Simulation summary

r2SCAN predicts that VRu3Si2 (space group P4/mmm) has a Re(ε) at 633 nm of 15 and an ε2 at 633 nm of 21. r2SCAN predicts that Pd3Au4Zn2 (space group Immm) has a Re(ε) at 633 nm of -9.2 and an ε2 at 633 nm of 14. r2SCAN gives Sn2Ru2BaB (space group P4/mmm) a Re(ε) at 633 nm of 3.2 and an ε2 at 633 nm of 15. r2SCAN gives Cu2Eu (space group Imma) a Re(ε) at 633 nm of -7.3 and an ε2 at 633 nm of 17. r2SCAN predicts that Ag2Tl2F7 (space group Cmmm) has a Re(ε) at 633 nm of 2.9 and an ε2 at 633 nm of 2.0. r2SCAN predicts that Hf6ScN8 (space group Fm-3m) has a Re(ε) at 633 nm of -0.47 and an ε2 at 633 nm of 2.9. r2SCAN gives ordered Hf0.25Zr0.5Ti0.25N (space group P2/m) a Re(ε) at 633 nm of -13 and an ε2 at 633 nm of 3.0. r2SCAN predicts that YNb2Ru2 (space group I4/mmm) has a Re(ε) at 633 nm of 7.0 and an ε2 at 633 nm of 21. r2SCAN predicts that SnCuMg3 (space group Pmma) has a Re(ε) at 633 nm of -25 and an ε2 at 633 nm of 25. r2SCAN gives PdTi (space group P4/mmm) a Re(ε) at 633 nm of -5.4 and an ε2 at 633 nm of 15. r2SCAN gives Sn4Ag4Sr3 (space group Immm) a Re(ε) at 633 nm of -0.38 and an ε2 at 633 nm of 11. r²SCAN+rVV10 gives Bi4PdRhBa2 (space group Amm2) a Re(ε) at 633 nm of -1.2 and an ε2 at 633 nm of 14. r2SCAN predicts that Cu3IrY4 (space group Pmm2) has a Re(ε) at 633 nm of -5.6 and an ε2 at 633 nm of 14. r2SCAN gives NiTcLaSi2 (space group I-4m2) a Re(ε) at 633 nm of -2.7 and an ε2 at 633 nm of 17. r2SCAN predicts that In2MgBa (space group R-3m) has a Re(ε) at 633 nm of -5.3 and an ε2 at 633 nm of 15. r2SCAN gives Ir4TbB4 (space group P4_2/n) a Re(ε) at 633 nm of 12 and an ε2 at 633 nm of 18. r²SCAN+rVV10 gives 1T-NiTe2 (space group P-3m1) a Re(ε) at 633 nm of -14 and an ε2 at 633 nm of 24. r²SCAN+rVV10 gives Y6Te5S (space group C2/m) a Re(ε) at 633 nm of -1.7 and an ε2 at 633 nm of 7.3. r2SCAN predicts that CaLaPd4 (space group F-43m) has a Re(ε) at 633 nm of -8.7 and an ε2 at 633 nm of 18. r2SCAN gives AlCo3Sc2 (space group P6_3/mmc) a Re(ε) at 633 nm of -3.0 and an ε2 at 633 nm of 20. r2SCAN predicts that ordered Ta0.5Nb1.5GaB (space group P3m1) has a Re(ε) at 633 nm of 6.8 and an ε2 at 633 nm of 18. r2SCAN gives Cu4Lu3Ge4 (space group Immm) a Re(ε) at 633 nm of 6.5 and an ε2 at 633 nm of 19. r2SCAN gives Y5NbRu6 (space group Immm) a Re(ε) at 633 nm of 1.6 and an ε2 at 633 nm of 18. r2SCAN gives YLaSi (space group I4/mmm) a Re(ε) at 633 nm of 0.66 and an ε2 at 633 nm of 18. r2SCAN predicts that CuRhMg5 (space group Cmcm) has a Re(ε) at 633 nm of -9.5 and an ε2 at 633 nm of 14. r2SCAN predicts that Hg4Rb3F12 (space group Im-3) has a Re(ε) at 633 nm of 1.7 and an ε2 at 633 nm of 0.09. r2SCAN predicts that YMg11Ni (space group C2/m) has a Re(ε) at 633 nm of -15 and an ε2 at 633 nm of 23. r²SCAN+rVV10 gives Ba3LaTe4 (space group Cmmm) a Re(ε) at 633 nm of 4.6 and an ε2 at 633 nm of 0.38. r2SCAN gives ordered LaAuSn0.5Si0.5 (space group P3m1) a Re(ε) at 633 nm of 1.5 and an ε2 at 633 nm of 16. r2SCAN gives Pt2Ca3P4 (space group C2/m) a Re(ε) at 633 nm of 8.0 and an ε2 at 633 nm of 8.5. r2SCAN gives CaIr2Ge2 (space group I4/mmm) a Re(ε) at 633 nm of 3.6 and an ε2 at 633 nm of 15. r2SCAN gives Al2Ga2Ag5 (space group C2/m) a Re(ε) at 633 nm of -20 and an ε2 at 633 nm of 23.